oxygen vacancy (V_O) close to the interface between amorphous ZrO2 and amorphous Al2O3, 4.2 Å deep in the a-Al2O3 layer measured from interface 2, bonded to 3 Al by DFT-HSE06 (remark: one site in one model; one charge is only metastable; includes a wider rearrangement of the stack; a lower structure may be missing; this method missed its lab check) -> transition level above valence band of amorphous ZrO2 (+2/+1) 5.28 eV, transition level below conduction band of amorphous ZrO2 (+2/+1) -0.22 eV, transition level above valence band of amorphous Al2O3 (+2/+1) 5.03 eV, transition level below conduction band of amorphous Al2O3 (+2/+1) 0.41 eV